DFT results

When ordered ZrSiTe0.5Se0.25S0.25 (Ama2) is calculated with MACE-MPA-0 (machine-learned potential) (remark: doubtful: it relaxed to a cell whose proportions differ from the given one's by over 8%), the shear modulus (VRH average) is 47.06 GPa, the isotropic Young's modulus in the Voigt–Reuss–Hill (VRH) scheme is 115.8 GPa, the frequency of the highest optical mode at Γ in the computed cell is 291.1 cm-1, the total-energy difference E − E(ordered I4mm) is -1.521 meV per atom, the Poisson's ratio (Voigt–Reuss–Hill average) is 0.231 and the aggregate compressional wave velocity VP is 4.903 km s⁻¹.